DFT results

## LaFeN3 (#12)
DFT (r2SCAN) results
calculated energy gap: 0.98 eV